Simulation summary

Compound & System & Theory & Remark & Quadrupole interaction constant C_Q of the ⁷¹Ga nucleus [MHz] & Electric-field-gradient (EFG) asymmetry η \\
\hline
reduced-density amorphous InGaZnO4 (ρ = 5.53 g cm⁻³) & Ga atom (bonded to 4 O; 3.95 Å from the defect) at an O vacancy (charge +2; the missing O was bonded to 2 In and 1 Ga; nearest metals In at 2.2 Å, Ga at 2.3 Å, In at 2.4 Å, In at 3.3 Å and Ga at 3.6 Å) & r²SCAN & such values missed their lab check; a learned potential made the glass; the sign means little, as η is near 1 & -10.2 & 0.94 \\